Computed values

Task: estimate the HSE06 result for AgIPo$_{2}$ (P2$_{1}$/c).
Answer: calculated E$_{g}$ 1.3 eV

Task: estimate the HSE06 result for NbO$_{5}$V (Cm).
Answer: calculated E$_{g}$ 3.2 eV

Q: What does r2SCAN+U give for Ga$_{2}$Ni$_{4}$O$_{17}$Sr$_{6}$ (C2)?
A: The calculated E$_{g}$ is 1.8 eV.

Q: What does r2SCAN give for ZnHfS3 (Pnma)?
A: The calculated E$_{g}$ is 2.1 eV.

Task: estimate the HSE06 result for FLaTe (P6$_{3}$/mmc).
Answer: calculated E$_{g}$ 1.6 eV

Task: estimate the HSE06 result for BaBiCs (P4/nmm).
Answer: calculated E$_{g}$ 1.2 eV

Q: What does evGW0 give for Li2ZnCl4 (Cmmm)?
A: The calculated E$_{g}$ is 7.6 eV.

Task: estimate the HSE06 result for I$_{6}$Li$_{3}$Lu (C2).
Answer: calculated E$_{g}$ 4.3 eV

Q: What does r2SCAN give for Cd$_{2}$Cl$_{2}$S (I$\bar{4}$2d)?
A: The calculated E$_{g}$ is 2.3 eV.

Task: estimate the r2SCAN+rVV10 result for BrClGdI (P$\bar{1}$).
Answer: calculated E$_{g}$ 3.0 eV

Q: What does HSE06 give for HKSSi (P2$_{1}$/m)?
A: The calculated E$_{g}$ is 2.0 eV.

Q: What does DD-r2SCANH give for farringtonite (Mg$_{3}$O$_{8}$P$_{2}$)?
A: The calculated E$_{g}$ is 9.8 eV.

Task: estimate the DD-r2SCANH with spin-orbit coupling result for NOPa (P4/nmm).
Answer: calculated E$_{g}$ 2.8 eV

Task: estimate the r2SCAN+rVV10 result for CIrSr$_{3}$ (Cmcm).
Answer: calculated E$_{g}$ 0.0 eV

Q: What does r2SCAN give for dolomite-type B$_{2}$CaO$_{6}$Sn?
A: The calculated E$_{g}$ is 4.7 eV.

Task: estimate the r2SCAN result for Al$_{5}$Ga$_{2}$V$_{3}$Zn$_{2}$ (P4mm).
Answer: calculated E$_{g}$ 0.0 eV

Task: estimate the HSE06 result for Cu3TaTe4 (P-43m).
Answer: calculated E$_{g}$ 1.8 eV

Q: What does HSE06 give for As$_{2}$Ba$_{2}$Cd (Pmmn)?
A: The calculated E$_{g}$ is 1.0 eV.

Q: What does HSE06 give for CdTaAsO6 (P312)?
A: The calculated E$_{g}$ is 3.8 eV.

Task: estimate the r2SCAN result for LiTm2AsS2 (P63/mmc) (remark: 4f levels left out).
Answer: calculated E$_{g}$ 0.7 eV

Task: estimate the r2SCAN+rVV10 result for blue gold (AuIn$_{2}$).
Answer: calculated E$_{g}$ 0.0 eV
Measurements on it find a band gap of 0 eV (a metal, no gap).

Q: What does HSE06 give for GeO$_{4}$Sn (P2$_{1}$/c)?
A: The calculated E$_{g}$ is 3.1 eV.

Q: What does r2SCAN give for Mg$_{2}$N$_{2}$Th (P$\bar{3}$m1)?
A: The calculated E$_{g}$ is 0.0 eV.

Task: estimate the r2SCAN result for B$_{2}$K$_{3}$Nb$_{3}$O$_{12}$ (P31m).
Answer: calculated E$_{g}$ 2.9 eV